| Crystal | System | Method | Remark | Result |
|---|---|---|---|---|
| O vacancy with added H near the amorphous SiO2/amorphous InGaZnO4 interface | 2.2 Å from interface 1 on the amorphous InGaZnO4 side | r2SCAN meta-GGA | one site in one model; one charge is only metastable; the glass itself may hold the carrier; the passivant doesn't stay bonded at the defect; includes a wider rearrangement of the stack; its depth differs with its charge; the same calculation in HSE06 missed its lab check | (+3/+1) charge transition level above the VBM of amorphous InGaZnO4 1.70 eV |
| O vacancy with added N near the amorphous Al2O3/amorphous InGaZnO4 interface | 1.6 Å from interface 2 on the amorphous InGaZnO4 side | HISS | one site in one model; a metastable level in HSE06; the glass itself may hold the carrier; includes a wider rearrangement of the stack; an unsure charge correction; the same calculation in HSE06 missed its lab check | (+3/+2) charge transition level above the VBM of amorphous InGaZnO4 2.58 eV |